Task: estimate the PBEsol+U result for MnKCsCl4Br2 (space group I-4m2).
Answer: net spin moment 0.33 μB/atom

Q: What does SCAN0 give for Ba2PbMnO6 (space group P-3m1) (spins up-up-down)?
A: The net spin moment is 0.10 μB/atom.

Q: What does TPSSh give for MnSe (space group P-3m1)?
A: The net spin moment is 0.00 μB/atom.

Task: estimate the MS1 result for MnBa2B2O6 (space group C2/m) (ferromagnetically ordered).
Answer: net spin moment 0.45 μB/atom

Task: estimate the LAK result for CuZn5O6 (space group P3m1).
Answer: net spin moment 0.08 μB/atom

Q: What does DFT-r2SCAN give for Zn3Co2Mn (space group Cmmm)?
A: The net spin moment is 1.03 μB/atom.

Q: What does PBE+U give for Ga7Ir2GdCa2 (space group R-3m)?
A: The net spin moment is 0.60 μB/atom.

Task: estimate the DFT-r2SCAN result for Cu2Au8Mn (space group C2/m) (-0.75% equibiaxial strain in (100)).
Answer: net spin moment 0.40 μB/atom

Q: What does DFT-HSE06 give for Fe3LaSr2O9 (space group P-3m1) (+0.5% equibiaxial strain in (0001))?
A: The net spin moment is 0.87 μB/atom.

Task: estimate the DFT-r2SCAN result for Fe3B (space group Pnma) (+1.5% uniaxial strain along [001], other dimensions held).
Answer: net spin moment 1.72 μB/atom

Task: estimate the DFT (LDA) result for SnCr3 (space group Pm-3n) (using the Mo3Sn cell parameters).
Answer: net spin moment 0.00 μB/atom

Q: What does DFT-HSE06 give for KTlInTiCl6 (space group R3) (+2% biaxial strain in the (11-20) plane, other dimensions held)?
A: The net spin moment is 0.10 μB/atom.